CaAlAg₄ (F4̄3m) | HSE06 | calculated energy gap 0.00 eV
V₅Al (Cmmm), at p = 20 GPa | PBEsol | calculated energy gap 0.00 eV
BaAu₂GaGe (I4̄m2), -1.5% (110) biaxial strain | HSE06 | calculated energy gap 0.00 eV
CsPdBr3 (C2/m) | DD-r2SCANH | calculated energy gap 4.10 eV